r2SCAN ΔSCF on r2SCAN+rVV10 geometries gives an O atom (bonded to S) of intact adsorbed MeSO3H on O-covered Mo(110) (0.50 ML, threefold sites, 2×1) (coverage 0.89 per nm²) (remark: its lab check passed, but had no case like this; at best metastable, as a reacted form is lower) a core-level O 1s binding energy (from the Fermi level, calibrated to one measured line) of 532.23 eV.
HSE06 ΔSCF on r2SCAN+rVV10 geometries gives a surface O atom (bonded to Si; accepting 2 H bonds from O; 0.6 Å below the adsorbate-free surface's top heavy atom) beside reacted 1,3-dimethylimidazol-2-ylidene (turned into C5H9N2 (with H from the slab, with no bond to the surface)) on amorphous SiO2 surface with OH at an areal density of 4.1 nm⁻² (coverage 0.69 per nm²) (remark: its lab check passed, but had no case like this; one small patch, and a learned potential made the glass; the surface is metastable, as it has a lower form; other products may be lower) a core-level O 1s binding energy (from the vacuum level of the adsorbate-free surface, calibrated to one measured line) of 535.44 eV and a core-level O 1s binding-energy shift (relative to the substrate's own line) of -2.73 eV.
r2SCAN ΔSCF on r2SCAN+rVV10 geometries predicts that a surface O atom (bonded to 2 H and Hf; donating an H bond to Br; 0.4 Å above the adsorbate-free surface's top heavy atom) beside reacted HBr (split into Br (on Hf) and H (on O)) on hydroxylated monoclinic HfO2(-111), with 2.3 terminal OH and 2.3 bridging OH per nm² (coverage 0.76 per nm²) (remark: its lab check passed, but had no case like this; other products may be lower) has a core-level O 1s binding energy (from the vacuum level of the adsorbate-free surface, calibrated to one measured line) of 538.59 eV, a core-level O 1s binding-energy shift (relative to the substrate's own line) of 3.39 eV, an initial-state part of the O 1s shift (relative to the substrate's own line) of 1.56 eV and a final-state (screening) part of the O 1s shift (relative to the substrate's own line) of 1.83 eV.
r2SCAN ΔSCF on r2SCAN+rVV10 geometries predicts that a surface O atom (bonded to 3 Al, and to Si of the adsorbate; level with the adsorbate-free surface's top heavy atom) beside reacted trisilylamine (split into H8NSi3 (on Al and O) and H (on Al)) on clean α-Al2O3(0001) (coverage 0.73 per nm²) (remark: its lab check passed, but had no case like this; other products may be lower) has a core-level O 1s binding energy (from the vacuum level of the adsorbate-free surface, calibrated to one measured line) of 535.67 eV, a core-level O 1s binding-energy shift (relative to the substrate's own line) of 0.33 eV, an initial-state part of the O 1s shift (relative to the substrate's own line) of 0.39 eV and a final-state (screening) part of the O 1s shift (relative to the substrate's own line) of -0.06 eV.
PBEsol ΔSCF on r2SCAN+rVV10 geometries gives an O atom (in CO; bonded to C) of the adsorbed product of the step Ru(dmbd)(CO)3 → Ru(dmbd)(CO)2* + CO* (dmbd = 2,3-dimethylbutadiene) on clean Ru(0001) (coverage 0.99 per nm²) (remark: its lab check passed, but had no case like this; the product may have lower forms) a core-level O 1s binding energy (from the Fermi level, calibrated to one measured line) of 530.40 eV.
PBEsol ΔSCF on r2SCAN+rVV10 geometries gives an O atom (in C2F3O2; bonded to C, and to Si of the surface) of reacted CF3COOH (split into C2F3O2 (on Si) and H (on N)) on NH2/NH-terminated a-Si3N4 (4.3 NH2 nm⁻², 4.3 NH nm⁻²) (coverage 0.86 per nm²) (remark: its lab check passed, but had no case like this; one small patch, and a learned potential made the glass; the surface is metastable, as it has a lower form; other products may be lower) a core-level O 1s binding energy (from the vacuum level of the adsorbate-free surface, calibrated to one measured line) of 537.74 eV.
r2SCAN ΔSCF on r2SCAN+rVV10 geometries predicts that an O atom (in CH2O2; bonded to H and C) of reacted HCOOH (inserted into a surface Si-Si bond) on dimerized Si(100) (2×1) with a monolayer of Cl, one on each dimer atom (coverage 0.85 per nm²) (remark: other products may be lower) has a core-level O 1s binding energy (from the vacuum level of the adsorbate-free surface, calibrated to one measured line) of 538.52 eV.
PBEsol ΔSCF on r2SCAN+rVV10 geometries predicts that an O atom (bonded to 3 Ir of the surface) of reacted N2O (split into N2 (on Ir) and O (on Ir)) on clean Ir(111) (coverage 0.98 per nm²) (remark: other products may be lower) has a core-level O 1s binding energy (from the Fermi level, calibrated to one measured line) of 530.49 eV.
PBEsol ΔSCF on r2SCAN geometries gives an O atom (bonded to 3 W at 2.05 to 2.19 Å and 1 Hf at 2.06 Å; 1.3 Å outside the electrode's outer plane) in a stack of monoclinic HfO2(010) between W(110) electrodes (remark: atoms' shifts narrowly missed their lab check; one small model of the interface; the oxide's binding energies are probably too high) a core-level O 1s binding energy (from the Fermi level, calibrated to one measured line) of 531.47 eV.
r2SCAN ΔSCF on r2SCAN+rVV10 geometries predicts that a surface O atom (bonded to 2 H and Zr; donating an H bond to O; 0.9 Å above the adsorbate-free surface's top heavy atom) beside reacted MeSO3H (split into CH3O3S (on Zr) and H (on O)) on hydroxylated (-111) surface of monoclinic ZrO2 with 4.5 bridging OH groups per nm² (coverage 0.75 per nm²) (remark: its lab check passed, but had no case like this; other products may be lower) has a core-level O 1s binding energy (from the vacuum level of the adsorbate-free surface, calibrated to one measured line) of 538.68 eV, a core-level O 1s binding-energy shift (relative to the substrate's own line) of 4.02 eV, an initial-state part of the O 1s shift (relative to the substrate's own line) of 1.97 eV and a final-state (screening) part of the O 1s shift (relative to the substrate's own line) of 2.05 eV.
HSE06 ΔSCF on r2SCAN+rVV10 geometries predicts that a surface O atom (bonded to 4 Mg, and to Zr of the adsorbate; 0.5 Å above the adsorbate-free surface's top heavy atom) beside intact adsorbed ZrCl4 on clean MgO(100) slab (coverage 0.71 per nm²) (remark: its lab check passed, but had no case like this; a bond of the surface opens) has a core-level O 1s binding energy (from the vacuum level of the adsorbate-free surface, calibrated to one measured line) of 535.60 eV and a core-level O 1s binding-energy shift (relative to the substrate's own line) of 1.91 eV.
RPBE ΔSCF on r2SCAN+rVV10 geometries gives an O atom (in O3Ru; bonded to Ru, and to Rh of the surface; one of 2 alike) of reacted RuO4 (split into O3Ru (on Rh) and O (on Rh)) on clean Rh(111) (coverage 1.01 per nm²) (remark: its lab check passed, but had no case like this; other products may be lower) a core-level O 1s binding energy (from the Fermi level, calibrated to one measured line) of 529.72 eV.
r2SCAN ΔSCF on r2SCAN+rVV10 geometries gives an O atom (in CO; bonded to C) of reacted COS (split into CO (on Cu) and S (on Cu)) on clean Cu(111) (coverage 1.14 per nm²) (remark: its lab check passed, but had no case like this; other products may be lower) a core-level O 1s binding energy (from the Fermi level, calibrated to one measured line) of 531.41 eV.
HSE06 ΔSCF on r2SCAN+rVV10 geometries gives a surface O atom (bonded to Ga, and to C of the adsorbate; 0.2 Å below the adsorbate-free surface's top heavy atom) beside intact adsorbed CF2 on clean amorphous InGaZnO4 surface (coverage 0.86 per nm²) (remark: its lab check passed, but had no case like this; one small patch, and a learned potential made the glass; at best metastable, as a reacted form is lower; a bond of the surface opens) a core-level O 1s binding energy (from the vacuum level of the adsorbate-free surface, calibrated to one measured line) of 537.37 eV and a core-level O 1s binding-energy shift (relative to the substrate's own line) of 1.32 eV.
PBEsol ΔSCF on r2SCAN+rVV10 geometries predicts that a surface O atom (bonded to 2 H and Al; donating 2 H bonds to O; level with the surface's top heavy atom; one of 3 alike) of AlN(0001) with its top Al layer fully capped by OH and H2O in a 3:1 ratio (remark: its lab check passed, but had no case like this; the slab has an unscreened polarization field; the surface is metastable, as it has a lower form) has a core-level O 1s binding energy (from the vacuum level, calibrated to one measured line) of 538.30 eV.
LAK ΔSCF on r2SCAN geometries predicts that an O atom (bonded to 1 W at 1.85 Å and 1 Hf at 1.95 Å with an angle of 127°; 2.7 Å from the defect's centre; 1.5 Å into the orthorhombic Hf0.5Zr0.5O2 from the electrode's outer plane that the polarization points away from) at F on O's site (1.9 Å into the orthorhombic Hf0.5Zr0.5O2 from the electrode's outer plane that the polarization points away from) in a stack of orthorhombic Hf0.5Zr0.5O2 MIM structure (W(001) electrodes, O excess of 6.0 atoms/nm²) (remark: atoms' shifts narrowly missed their lab check; one small model of the interface; the stack has a lower, rebuilt form; the oxide's binding energies are probably too high) has a core-level O 1s binding energy (from the Fermi level, calibrated to one measured line) of 530.28 eV.
PBEsol ΔSCF on r2SCAN geometries gives an O atom (bonded to 2 Hf at 2.02 to 2.07 Å and 1 Mo at 2.02 Å; 2.1 Å into the monoclinic HfO2(010) from the electrode's outer plane) in a stack of monoclinic HfO2(010) between Mo(110) electrodes (remark: atoms' shifts narrowly missed their lab check; one small model of the interface; the oxide's binding energies are probably too high) a core-level O 1s binding energy (from the Fermi level, calibrated to one measured line) of 530.43 eV.
PBEsol ΔSCF on r2SCAN+rVV10 geometries predicts that an O atom (bonded to C, and to Ru of the surface; O-C 1.24 Å, O-surface Ru 2.17 Å; one of 3 alike) of intact adsorbed W(CO)6 on clean RuAl(110) slab (coverage 1.00 per nm²) (remark: its lab check passed, but had no case like this; at best metastable, as a reacted form is lower) has a core-level O 1s binding energy (from the Fermi level, calibrated to one measured line) of 531.10 eV.
PBEsol ΔSCF on r2SCAN+rVV10 geometries gives the hydroxylated (010) face of beta-Ga2O3 bearing 5.8 terminal and 5.8 bridging OH groups per square nanometer (remark: its lab check passed, but had no case like this) a core-level O 1s binding energy (interior line, about 6 Å deep, from the vacuum level, calibrated to one measured line) of 535.77 eV.
HSE06 ΔSCF predicts that an added O atom (bonded to 2 Si at 1.61 to 1.64 Å with an angle of 127°; 0.6 Å into the amorphous Si3N4 from the interface) at an N dangling bond (backed by two Si) with O in place of the N (charge 0; 0.6 Å into the amorphous Si3N4 from the interface) in a stack of Si3N4-on-silicon system with (001) substrate orientation (remark: atoms' shifts narrowly missed their lab check; one small model of the interface) has a core-level O 1s binding energy (from the valence band maximum of Si, calibrated to one measured line) of 531.53 eV.
r2SCAN ΔSCF on r2SCAN+rVV10 geometries predicts that an O atom (bonded to 3 W of the surface) of adsorbed atomic O on clean W(110) (coverage 0.88 per nm²) (remark: its lab check passed, but had no case like this) has a core-level O 1s binding energy (from the Fermi level, calibrated to one measured line) of 530.54 eV.
r2SCAN ΔSCF on r2SCAN+rVV10 geometries predicts that an O atom (bonded to H and C, and to Ta of the surface; donating an H bond to O) of intact adsorbed acetylacetone (enol) on clean cubic TaN(100) in a distorted geometry (coverage 0.65 per nm²) (remark: its lab check passed, but had no case like this; the thin slab distorts; the surface is metastable, as it has a lower form; the slab is probably too thin, so it may be 0.4 eV off; at best metastable, as a reacted form is lower) has a core-level O 1s binding energy (from the Fermi level, calibrated to one measured line) of 533.15 eV.
PBEsol ΔSCF on r2SCAN+rVV10 geometries predicts that an O atom (bonded to C and Si; one of 3 alike) of gaseous tris(tert-butoxy)(hydroxy)silane (Si(OH)(OtBu)3) (isolated molecule) has a core-level O 1s binding energy (from the vacuum level, calibrated to one measured line) of 537.24 eV and a core-level O 1s binding-energy shift (relative to O bonded to 2 H in gaseous H2O) of -2.66 eV.
r2SCAN ΔSCF on r2SCAN+rVV10 geometries gives a surface O atom (bonded to O and 3 Ti; 0.5 Å below the adsorbate-free surface's top heavy atom; one of 2 alike) beside reacted F2 (split into 2 × F (on Ti)) on clean anatase TiO2(101) (coverage 0.86 per nm²) (remark: its lab check passed, but had no case like this; other products may be lower; less sure, as electrons probably drifted into a level that the hole pulls down) a core-level O 1s binding energy (from the vacuum level of the adsorbate-free surface, calibrated to one measured line) of 538.02 eV, a core-level O 1s binding-energy shift (relative to the substrate's own line) of 2.44 eV and a final-state (screening) part of the O 1s shift (relative to the substrate's own line) of 0.39 eV.
PBEsol ΔSCF on r2SCAN+rVV10 geometries predicts that an O atom (bonded to C, and to 3 Co of the surface; accepting an H bond from O) of intact adsorbed acetylacetone (enol) on clean Co(0001) (coverage 1.19 per nm²) (remark: its lab check passed, but had no case like this) has a core-level O 1s binding energy (from the Fermi level, calibrated to one measured line) of 531.45 eV.
RPBE ΔSCF on r2SCAN+rVV10 geometries predicts that an O atom (bonded to C and Al, and to Ti of the surface) of intact adsorbed AlMe2(OiPr) on pristine C54 TiSi2(001) (coverage 0.64 per nm²) (remark: its lab check passed, but had no case like this; the thin slab distorts; the surface is metastable, as it has a lower form; a bond of the surface opens) has a core-level O 1s binding energy (from the Fermi level, calibrated to one measured line) of 531.77 eV.
HSE06 ΔSCF on r2SCAN+rVV10 geometries predicts that an O atom (bonded to Mo) of gaseous tetrachlorooxomolybdenum (MoOCl4) (isolated molecule) (remark: its lab check passed, but lacked some of these elements) has a core-level O 1s binding energy (from the vacuum level, calibrated to one measured line) of 539.22 eV and a core-level O 1s binding-energy shift (relative to O bonded to 2 H in gaseous H2O) of -0.68 eV.
RPBE ΔSCF on r2SCAN+rVV10 geometries predicts that an O atom (bonded to C and Si; one of 3 alike) of gaseous trimethoxy(methyl)silane (SiMe(OMe)3) (isolated molecule) has a core-level O 1s binding energy (from the vacuum level, calibrated to one measured line) of 537.74 eV and a core-level O 1s binding-energy shift (relative to O bonded to 2 H in gaseous H2O) of -2.16 eV.
RPBE ΔSCF on r2SCAN+rVV10 geometries predicts that an O atom (bonded to C and V; one of 3 alike) of gaseous triisopropoxooxovanadium (VO(OiPr)3) (isolated molecule) (remark: its lab check passed, but lacked some of these elements) has a core-level O 1s binding energy (from the vacuum level, calibrated to one measured line) of 536.67 eV and a core-level O 1s binding-energy shift (relative to O bonded to 2 H in gaseous H2O) of -3.23 eV.
HSE06 ΔSCF on r2SCAN+rVV10 geometries gives a surface O atom (bonded to H and Zn, and to In of the adsorbate; donating an H bond to O; 0.6 Å above the adsorbate-free surface's top heavy atom) beside the adsorbed product of the step O-InMe2* + H2O → O-InMe(OH)* + CH4 (earlier: InMe3 binds at O-H and loses Me as CH4) on ZnO(0001) (wurtzite, hydroxylated, 5.6 bridging OH/nm²) (coverage 0.92 per nm²) (remark: its lab check passed, but had no case like this; the slab has an unscreened polarization field; the slab's own field lowers the top's lines by roughly 0.2 eV against the substrate's; the product may have lower forms) a core-level O 1s binding energy (from the vacuum level of the adsorbate-free surface, calibrated to one measured line) of 534.48 eV and a core-level O 1s binding-energy shift (relative to the substrate's own line) of 1.37 eV.
HSE06 ΔSCF on r2SCAN+rVV10 geometries gives an O atom (bonded to H and C) of intact adsorbed acetic acid on clean GaAs(110) slab (coverage 0.74 per nm²) (remark: its lab check passed, but had no case like this; less sure, as electrons probably drifted into a level that the hole pulls down) a core-level O 1s binding energy (from the vacuum level of the adsorbate-free surface, calibrated to one measured line) of 539.01 eV.